Calculated properties

Cmcm La3TaO7(110) on P21/m PbTi3O7(001); r2SCAN+rVV10 with HSE06 band edges; valence band offset Ev(La3TaO7) − Ev(PbTi3O7): -0.31 eV; conduction band offset Ec(La3TaO7) − Ec(PbTi3O7): 1.33 eV
cubic GaSb (100)/cubic CuI (100) heterointerface, coincidence cell 2; r2SCAN+rVV10 (remark: not checked against measurements); valence band offset Ev(GaSb) − Ev(CuI): -0.12 eV; conduction band offset Ec(GaSb) − Ec(CuI): -1.36 eV
tetragonal ZnGeAs2 (101)/tetragonal CdSiAs2 (101) heterointerface, coincidence cell 2; r2SCAN+rVV10 (remark: not checked against measurements); valence band offset Ev(ZnGeAs2) − Ev(CdSiAs2): 0.30 eV; conduction band offset Ec(ZnGeAs2) − Ec(CdSiAs2): -0.22 eV
tetragonal HfSiO4 (101)/tetragonal HfO2 (100) heterointerface; r2SCAN+rVV10 with HSE06 band edges; valence band offset Ev(HfSiO4) − Ev(HfO2): -0.03 eV; conduction band offset Ec(HfSiO4) − Ec(HfO2): 0.95 eV
cubic CdS (100)/tetragonal InGaP2 (001) [zincblende (100)] heterointerface, coincidence cell 4; r2SCAN+rVV10 (remark: not checked against measurements); valence band offset Ev(CdS) − Ev(InGaP2): -0.65 eV; conduction band offset Ec(CdS) − Ec(InGaP2): -0.52 eV
cubic Cu2O (110)/cubic La2Hf2O7 (110) heterointerface; r2SCAN+rVV10 with HSE06 band edges; valence band offset Ev(Cu2O) − Ev(La2Hf2O7): 2.84 eV; conduction band offset Ec(Cu2O) − Ec(La2Hf2O7): -1.11 eV
tetragonal MgGeP2 (110)/rhombohedral RbSmS2 (10-11) heterointerface; r2SCAN+rVV10 with HSE06 band edges (remark: 4f levels left out); valence band offset Ev(MgGeP2) − Ev(RbSmS2): 1.03 eV; conduction band offset Ec(MgGeP2) − Ec(RbSmS2): 0.03 eV
monoclinic HfSe3 (001)/monoclinic SrNb2O6 (010) heterointerface; r2SCAN+rVV10 with HSE06 band edges; valence band offset Ev(HfSe3) − Ev(SrNb2O6): 1.89 eV; conduction band offset Ec(HfSe3) − Ec(SrNb2O6): -1.79 eV
cubic SrO (100)/orthorhombic Gd3NbO7 (010) heterointerface; r2SCAN+rVV10 with HSE06 band edges (remark: 4f levels left out); valence band offset Ev(SrO) − Ev(Gd3NbO7): 0.17 eV; conduction band offset Ec(SrO) − Ec(Gd3NbO7): 0.68 eV
hexagonal Li3N (10-10)/trigonal Si3N4 (10-10) heterointerface; r2SCAN+rVV10 with HSE06 band edges; valence band offset Ev(Li3N) − Ev(Si3N4): 1.90 eV; conduction band offset Ec(Li3N) − Ec(Si3N4): -2.23 eV
cubic GaP (100)/TiO2 (112) [I41/amd] heterointerface; r2SCAN+rVV10 with HSE06 band edges; valence band offset Ev(GaP) − Ev(TiO2): 2.57 eV; conduction band offset Ec(GaP) − Ec(TiO2): 1.19 eV
P42/mnm GeO2(110) on Fd-3m C(110); r2SCAN+rVV10 with HSE06 band edges; valence band offset Ev(GeO2) − Ev(C): -1.44 eV; conduction band offset Ec(GeO2) − Ec(C): -2.99 eV
cubic AlSb (110)/monoclinic Ta2O5 (100) heterointerface; r2SCAN+rVV10 with HSE06 band edges; valence band offset Ev(AlSb) − Ev(Ta2O5): 4.07 eV; conduction band offset Ec(AlSb) − Ec(Ta2O5): 0.93 eV
rhombohedral RbPrSe2 (10-11)/tetragonal AuBr (001) heterointerface; r2SCAN+rVV10 with HSE06 band edges (remark: 4f levels left out); valence band offset Ev(RbPrSe2) − Ev(AuBr): 0.69 eV; conduction band offset Ec(RbPrSe2) − Ec(AuBr): 0.70 eV
orthorhombic Ag2BaSnSe4 (001)/rhombohedral Ga2O3 (01-12) heterointerface; r2SCAN+rVV10 with HSE06 band edges; valence band offset Ev(Ag2BaSnSe4) − Ev(Ga2O3): 3.75 eV; conduction band offset Ec(Ag2BaSnSe4) − Ec(Ga2O3): -0.01 eV
orthorhombic GeS (001)/cubic CdS (110) heterointerface; r2SCAN+rVV10 with HSE06 band edges; valence band offset Ev(GeS) − Ev(CdS): 1.48 eV; conduction band offset Ec(GeS) − Ec(CdS): 1.05 eV
cubic GaP (110)/cubic BP (110) heterointerface; r2SCAN+rVV10 with HSE06 band edges; valence band offset Ev(GaP) − Ev(BP): -0.42 eV; conduction band offset Ec(GaP) − Ec(BP): -0.15 eV
cubic CdSe (100)/cubic AlSb (100) heterointerface, coincidence cell 2; r2SCAN+rVV10 with HSE06 band edges; valence band offset Ev(CdSe) − Ev(AlSb): -0.78 eV
tetragonal CuAlS2 (110)/cubic GaP (110) heterointerface; HSE06 (remark: not checked against measurements); valence band offset Ev(CuAlS2) − Ev(GaP): -0.50 eV; conduction band offset Ec(CuAlS2) − Ec(GaP): 0.41 eV
rhombohedral SmSI (0001)/TiO2 (101) [P42/mnm] heterointerface; r2SCAN+rVV10 with HSE06 band edges (remark: 4f levels left out); valence band offset Ev(SmSI) − Ev(TiO2): 0.77 eV; conduction band offset Ec(SmSI) − Ec(TiO2): 0.57 eV
P-4m2 CdZnTe2(001) [zincblende (100)] on Cmcm InBr(010); r2SCAN+rVV10 with HSE06 band edges; valence band offset Ev(CdZnTe2) − Ev(InBr): -0.04 eV; conduction band offset Ec(CdZnTe2) − Ec(InBr): 0.18 eV
monoclinic Ga2O3 (100)/tetragonal CdSnP2 (100) heterointerface; r2SCAN+rVV10 with HSE06 band edges; valence band offset Ev(Ga2O3) − Ev(CdSnP2): -2.07 eV; conduction band offset Ec(Ga2O3) − Ec(CdSnP2): 0.90 eV
orthorhombic GeSe (001)/cubic PoO2 (110) heterointerface; r2SCAN+rVV10 with HSE06 band edges; valence band offset Ev(GeSe) − Ev(PoO2): 1.38 eV
F-43m AlP(100) on I4mm Pb2ZrTiO6(100) [perovskite (110)]; r2SCAN+rVV10 with HSE06 band edges; valence band offset Ev(AlP) − Ev(Pb2ZrTiO6): 1.27 eV